* bixbyite In2O3 (space group Ia-3), Ge on In's site next to interstitial F, charge +1, spin 1/2, on the In site with 6 O at a mean 2.18 Å, about C1 symmetry, nucleus: O with 1 Ge at 1.89 Å and 2 In at 2.29 to 2.37 Å, with the most spin: DD-PBE0 on HSE06 geometries (remark: a lower, rearranged state exists) isotropic ¹⁷O HFCC -49.8 MHz, A_dip(¹⁷O) (A∥ = A_iso + 2A_dip) -124 MHz, oxygen-17 quadrupole coupling constant (QCC) -11.8 MHz, ∫(ρ↑ − ρ↓) dV over the atom's Voronoi cell 0.804 electrons
* SiGe (space group F-43m) doped with 3.7×10²⁰ cm⁻³ Bi occupying 1.56% of the Ge sublattice, neutral dopants arranged periodically in an ordered alloy, cell fixed to the undoped r2SCAN cell: r2SCAN (remark: not checked against measurements) spin-orbit-induced change in the band-filling energy E_F − E_c of the undoped host at equivalent rigid-band electron doping 0.000 eV
* gas-phase reaction Mo(O)HCl2 → MoOCl + HCl: transition-state theory on ωB97M(2)//PBE0-D3(BJ) (remark: not checked against measurements; the saddle lies below the separated products; the products need a change of spin) log10 of the HPL rate constant k∞ in s⁻¹ at 200 °C -10.3, log10 of the HPL rate constant k∞ in s⁻¹ at 300 °C -6.0, log10 of the HPL rate constant k∞ in s⁻¹ at 400 °C -3.1
* monoclinic HfO2 (space group P21/c), Os on Hf's site, net spin 2 μB at charge 0 and 1 μB at charge -1: r2SCAN + one-dimensional multiphonon theory with HSE06 coupling (remark: the host also self-traps holes; from an extrapolated curve; other routes probably dominate; such values missed their lab check badly, and real capture can be far faster) direct MPE hole capture cross section at 300 K (initial charge -1) 1.8e-24 cm²